[HSE06] corundum (Al2O3), pair made of substitutional yttrium on the aluminum site and substitutional carbon on the oxygen site, charge +3, spin 1/2, about C1 symmetry, nucleus: O with 1 C at 1.40 Å and 3 Al at 1.94 to 2.11 Å, 1.4 Å from the atom with the most spin: isotropic hyperfine interaction with the oxygen-17 nucleus = -11.3 MHz, ¹⁷O anisotropic HFCC A_aniso (A∥ = A_iso + 2A_aniso) = -15.9 MHz, ¹⁷O C_Q = -7.50 MHz, EFG asymmetry (V_xx − V_yy)/V_zz = 0.40, net spin within the atom's Voronoi cell = 0.085 electrons, N_s↑ − N_s↓ in the atom's PAW sphere = 0.002 electrons